Computed values

## SrSiF6 (space group R-3, rhombohedral)
r2SCAN results
theoretical smallest valence-to-conduction band gap at the same k-point: 8.696 eV

## EuMg2Ag4 (space group I4/mmm, tetragonal)
PBEsol results
average volume per atom: 20.0 Å³/atom

## C6H5ClN2 (space group P-1, triclinic)
r2SCAN+D3(BJ) results
formation energy from the elements: -0.08 eV atom⁻¹

## MnZn7 (space group R-3m, rhombohedral)
PBEsol results
electronic DOS in a window of about ±0.4 eV centered on the Fermi energy: 0.330 states/eV per atom
max. atomic spin moment ms: 2.548 Bohr magnetons

## TiMo2S8 (space group P-3m1, trigonal)
rev-vdW-DF2 results
average volume per atom: 23.3 Å³/atom

## Y3Sb2Se (space group Immm, orthorhombic)
LDA results
electronic DOS in a window of about ±0.2 eV centered on the Fermi energy: 0.313 states/eV per atom

## NpCl4 (space group I41/amd, tetragonal)
PBEsol results
total magnetic moment per atom: 0.60 μB per atom

## Mg4Au3In (space group R-3m, rhombohedral)
r2SCAN results
electronic DOS in a window of about ±0.2 eV centered on the Fermi energy: 0.259 states/eV per atom